Q: What does r2SCAN+rVV10 give for the etch step (*Si)2(*SiH)SiH + H2(g) → (*Si)(*SiH)SiH2 + *SiH (H2 breaking the Si-Si back bond) on Si(100)-(2×1), with one H on each dimer atom (1.18 nm² cell) (remark: not checked against measurements)?
A: The pre-reaction adsorption energy, negative for a bound state is -0.04 eV and the E(product) − E(separated reactants) is 0.57 eV.